Calculated properties

When the reaction O-H* + SiHCl3 → O-SiCl3* + H2 on a-SiO2 slab with 4.1 surface OH per nm² (A = 1.45 nm² per cell) is calculated with rev-vdW-DF2//r2SCAN+rVV10 (remark: r2SCAN+rVV10 missed its lab check on barriers; one patch of a glass that a learned potential made; the slab has a lower form), the activation barrier (from the adsorbed state) is 1.23 eV and the transition-state energy (relative to the separated reactants) is 0.65 eV. We ran r2SCAN+rVV10 on the reaction Zn(CH3)2(g) → ZnCH3* + CH3* (dissociative adsorption; ZnCH3 goes to the As atom and CH3 to the Al atom) at two bonded surface atoms (bare Al and bare As) on bare AlAs(110) surface (A = 1.36 nm² per surface cell) (remark: this method missed its lab check on barriers; no saddle was found; the barrier from the intact adsorbed state is unknown) and found that its activation barrier (from the start of the path) is 0.00 eV. When the reaction PH2(tBu) → PH(tBu)* + H* (opening one of the surface's Si-Si bonds; PH2(tBu) = (tert-butyl)phosphine) on silicon (100) surface, 2×1 dimer reconstruction, with one chlorine atom on each dimer atom (A = 1.18 nm² per cell) is calculated with rev-vdW-DF2//r2SCAN+rVV10 (remark: r2SCAN+rVV10 missed its lab check on barriers), the activation barrier (from the adsorbed state) is 1.34 eV and the transition-state energy (relative to the separated reactants) is 1.08 eV. When the reaction SiHCl3(g) → SiHCl2* + Cl* (dissociative adsorption) at the two atoms of one dimer (bare Si and bare Si) on Si(001)-(2×1) with H on the surrounding sites and one Ge atom in the nearest non-bonded equivalent top-layer site (A = 2.36 nm² per surface cell) is calculated with HSE06-D3(BJ)//r2SCAN+rVV10 with a ωB97M-V cluster correction (remark: r2SCAN+rVV10 missed its lab check on barriers), the activation barrier (from the adsorbed state) is 0.21 eV, the transition-state energy (relative to the separated reactants) is -0.29 eV, the reverse barrier is 2.25 eV and the overall barrier (largest rise from any state to a later one) is 0.21 eV. We ran HSE06-D3(BJ)//r2SCAN+rVV10 on the reaction N-MoF5* + NH3 + NH3 → N-MoF4(NH2)* + NH3·HF (co-reactant's ligand exchange; following N-H* + MoF6 → N-MoF5* + HF; the grafted Mo is bonded to one N of the surface; one surface proton has also moved) on β-Si3N4(0001) substrate with reactive-site densities of 6.0 NH2/nm² and 6.0 NH/nm² (A = 1.50 nm² per surface cell) (remark: r2SCAN+rVV10 missed its lab check on barriers; the relay never takes the proton) and found that its activation barrier (from the adsorbed state) is 0.74 eV, its transition-state energy (relative to the separated reactants) is -0.19 eV and its reverse barrier (from an intermediate) is 0.47 eV. When the reaction F* + H* → HF (ligand's removal by adsorbed hydrogen; following HF → F* + H*) on clean ruthenium (0001) surface (A = 1.01 nm² per surface cell) is calculated with r2SCAN+rVV10 (remark: not checked against measurements), the activation barrier is 1.30 eV and the reverse barrier (from the adsorbed products) is 0.38 eV. We ran r2SCAN+rVV10 on the reaction SiH2Cl2(g) → SiHCl2* + H* (dissociative adsorption; SiHCl2 goes to the C atom and H to the Si atom) at an atom of a step's edge and a top atom bonded to it (bare C and bare Si) on 4H-SiC(0001) with bilayer-height steps and H termination away from the reaction site (A = 2.62 nm² per surface cell) (remark: this method missed its lab check on barriers) and found that its activation barrier (from the adsorbed state) is 0.30 eV, its transition-state energy (relative to the separated reactants) is -0.35 eV, its reverse barrier is 2.29 eV and its overall barrier (largest rise from any state to a later one) is 0.30 eV. When the reaction SiMe2(nBu)(NMe2) → SiMe2(nBu)* + NMe2* (SiMe2(nBu)(NMe2) = butyl(dimethylamino)dimethylsilane) on bare Cu(111) (1.48 nm² cell) is calculated with rev-vdW-DF2//r2SCAN+rVV10 (remark: r2SCAN+rVV10 missed its lab check on barriers), the activation barrier (from the adsorbed state) is 1.86 eV and the transition-state energy (relative to the separated reactants) is 0.91 eV. When the reaction O-H* + AlEt3 → O-AlEt2* + C2H6 (first ligand exchange) on hydroxyl-terminated α-Al2O3(0001), 15.3 bridging OH per nm² (A = 1.37 nm² per surface cell) is calculated with RPBE//r2SCAN+rVV10 (remark: r2SCAN+rVV10 missed its lab check on barriers; a higher saddle may lie on the way), the activation barrier (from the adsorbed state) is 0.76 eV, the transition-state energy (relative to the separated reactants) is 0.78 eV and the reverse barrier (from the adsorbed products) is 1.89 eV. We ran optB88-vdW//r2SCAN+rVV10 on the reaction O-H* + SiMe3(NMe2) → O-SiMe3* + HNMe2 (SiMe3(NMe2) = (dimethylamino)trimethylsilane) on amorphous InGaZnO4 with 6.9 OH per nm² (1.16 nm² cell) (remark: r2SCAN+rVV10 missed its lab check on barriers; one patch of a glass that a learned potential made; the slab has a lower form) and found that its activation barrier (from the adsorbed state) is 0.65 eV and its transition-state energy (relative to the separated reactants) is -0.51 eV. When the reaction MoCl5 → MoCl4* + Cl* at a full inhibitor layer of butyltrihydroxysilane (bound by Si(nBu)(OH)3 → SiC4H11O3* + ½ H2; 5.6 per nm²) on bare TiN(100) surface (A = 1.78 nm² per cell) is calculated with r2SCAN+rVV10 (remark: not checked against measurements; a surface atom is drawn up, over an unknown barrier; from a constrained structure, not a true saddle; the adsorbed precursor is ionized, so this holds only at about one per cell), the activation barrier (from the adsorbed state) is 4.94 eV. We ran RPBE//r2SCAN+rVV10 on the etch step NF3(g) → F (on 1 Ge) + NF2 (on 1 Ge) (NF3 breaking its N-F bond) on clean Ge(100)-p(2×2) with buckled dimers (surface area of 1.28 nm² per cell) (remark: not checked against measurements) and found that its activation barrier (from the adsorbed state) is 0.13 eV, its transition-state energy (relative to the separated reactants) is 0.32 eV, its reverse barrier is 2.80 eV and its overall barrier (largest rise from any state to a later one) is 0.32 eV. When the reaction Be (adatom) + Al (top layer) → Be (top layer) + Al (adatom) (an adatom's exchange into the top layer) on clean AlAs(110) (1.36 nm² cell) is calculated with r2SCAN+rVV10 (remark: not checked against measurements), the activation barrier is 0.60 eV and the reverse barrier is 0.69 eV. When the reaction SiH3* → SiH2* + H* (decomposition of an adsorbed fragment; the group's H moves to a surface Si atom that is three or more bonds from its site, and its Si atom bonds to a surface Si atom that is two bonds from its site) at the two atoms of one dimer (Si-SiH3 and Si-H) on otherwise clean Si(001)-2×1, with one P atom in the nearest like top site that isn't bonded to the site (2.36 nm² cell) is calculated with RPBE//r2SCAN+rVV10 (remark: r2SCAN+rVV10 missed its lab check on barriers; a bare dimer is flat rather than buckled in some state), the activation barrier is 1.34 eV and the reverse barrier is 1.59 eV. We ran HSE06-D3(BJ)//r2SCAN+rVV10 on the reaction O-Hf(C5H5)(NMe2)2* + H2O → O-Hf(C5H5)(NMe2)(OH)* + HNMe2 (co-reactant's ligand exchange; following O-H* + HfCp(NMe2)3 → O-Hf(C5H5)(NMe2)2* + HNMe2; the grafted Hf is bonded to one O and one OH of the surface) on hydroxylated hexagonal La2O3(0001), with 10.0 OH per nm² (1.20 nm² cell) (remark: r2SCAN+rVV10 missed its lab check on barriers; the barrier may be largely the molecule's release from another site) and found that its activation barrier (from the adsorbed state) is 0.27 eV, its transition-state energy (relative to the separated reactants) is -0.47 eV and its reverse barrier (from an intermediate) is 0.16 eV. When the reaction H2 → H* + H* (with one H going to the surface's O) on W(110) with a (2×1) array of threefold-coordinated O adatoms at a coverage of 0.5 ML (A = 1.13 nm² per cell) is calculated with rev-vdW-DF2//r2SCAN+rVV10 (remark: r2SCAN+rVV10 missed its lab check on barriers; a lower path may exist), the activation barrier (from the adsorbed state) is 0.98 eV and the transition-state energy (relative to the separated reactants) is 0.93 eV.